## Pt4Ti3 (space group R-3, #148)
r²SCAN results
formation enthalpy: -1.0 eV/atom